Computed values

1. orthorhombic ZrMoS4 (Pmmn), 2D sheet, 2 layers: DFT-PBEsol near-Fermi-level density of states (DOS, window half-width ≈ 0.2 eV) 0.603 states/eV per atom